First-principles data

## La₂Mg₄PdRu (space group Amm2)
r2SCAN results
electron occupation of the 4d subshell per palladium atom: 9.5
occupied Pd 4d band center relative to the Fermi level: -3.37 eV

## C7H19Cl2N3OPtS (space group Cc)
r2SCAN+rVV10 results
electric field gradient (EFG) Vzz at oxygen nuclei: 15.1 ×10²¹ V/m²
ηQ(O): 0.10
absolute value of eQV_zz/h at the oxygen nucleus: 9.35 MHz
max. NQR freq. (O): 2.80 MHz
electric field gradient (EFG) Vzz at sulfur nuclei: -8.68 ×10²¹ V/m²
ηQ(S): 0.55

## BaCoO₇P₂ (space group P1̄)
r2SCAN+U results
stiffness coefficient c44: 32.0 GPa
stiffness coefficient c55: 28.1 GPa
stiffness coefficient c66: 26.7 GPa
stiffness coefficient c14: -2.7 GPa
stiffness coefficient c15: 2.5 GPa
stiffness coefficient c16: 8.1 GPa

## AgHP2O6 (space group C2/c)
r2SCAN+rVV10 results
E_above_hull: 21 meV atom⁻¹
crystal binding energy relative to isolated atoms: 4.77 eV/atom
ρ_calc: 3.81 g cm⁻³

## CaK₄O₁₂Pu₃ (space group Im3̄m)
r2SCAN+U results
absolute local spin moment on Pu including SOC: 1.79 μB
net μ_spin (SOC): 5.66 μB per formula unit

## AlNiTa₄ (space group P4/mcc)
r2SCAN results
absolute value of eQV_zz/h at the nickel nucleus: 28.8 MHz
max. NQR freq. (Ni): 14.4 MHz
electric field gradient (EFG) Vzz at aluminum nuclei: 0.66 ×10²¹ V/m²
ηQ(Al): 0.00
absolute value of eQV_zz/h at the aluminum nucleus: 2.32 MHz
max. NQR freq. (Al): 0.697 MHz

## Am₂Ca₃O₁₄Sb₃ (space group C2/m)
r2SCAN results
absolute local spin moment on Am including SOC: 4.83 μB
net μ_spin (SOC): 10.67 μB per formula unit

## AuCu₄ (space group I4/m)
r2SCAN results
interband contribution to ε2 at 3 eV: 7.3
interband contribution to ε2 at 5 eV: 5.8

## GaPO2S2 (space group C2)
r2SCAN results
stiffness coefficient c46: -0.6 GPa

## C₁₃H₁₂AgN₃S₂ (space group P1̄)
r2SCAN+rVV10 results
E_above_hull: 231 meV atom⁻¹
crystal binding energy relative to isolated atoms: 4.88 eV/atom
ρ_calc: 1.93 g cm⁻³

## La₂MgPd₄Sn₃ (space group P4̄m2)
r2SCAN results
ρ_calc: 8.00 g cm⁻³

## Ag₂SSe₂Zr (space group C2/m)
r2SCAN results
E_form: -0.85 eV/atom